Calculated properties

formula & symmetry & theory & magnetization [T] \\
\hline
rhombohedral Am2Zr7O16 & R-3 & r2SCAN meta-GGA & 0.51 \\